At the mBEEF level, cubic hafnium silver sulfide (HfAg$_{3}$S$_{4}$) in No. 215 shows an average DOS within approximately ±0.2 eV of the Fermi level of 0.732 states/eV per atom. At the HSE06 level, Ba2Mg3Al in R-3m shows an average DOS within approximately ±0.2 eV of the Fermi level of 0.676 states/eV per atom, a modulus of rigidity (Hill average) of 15.81 GPa, a VRH-averaged elastic modulus E of 39.37 GPa, an elastic modulus C$_{11}$ of 47.31 GPa, an elastic modulus C$_{12}$ of 16.51 GPa and an elastic modulus C$_{13}$ of 14.56 GPa. According to PBEsol, orthorhombic V$_{7}$Al intermetallic in No. 65 has an average DOS within approximately ±0.2 eV of the Fermi level of 1.255 states/eV per atom, a modulus of rigidity (Hill average) of 41.76 GPa, a VRH-averaged elastic modulus E of 116.4 GPa, a VRH Poisson's ratio of 0.394, a polycrystalline longitudinal sound velocity of 6.271 km s⁻¹ and a transverse elastic wave velocity in the polycrystal of 2.627 km s⁻¹. At the HSEsol level, trigonal magnesium manganese phosphide (MgMn$_{2}$P$_{2}$) in No. 164 shows an average DOS within approximately ±0.2 eV of the Fermi level of 0.089 states/eV per atom, a spin polarization P close to the Fermi level of -15.47 % and a maximum local spin moment of 4.458 Bohr magnetons.